{"compound": "Mg2CdHg2Se5", "space_group": "I-4m2", "method": "DFT (LDA)", "formation enthalpy [eV/atom]": -0.7}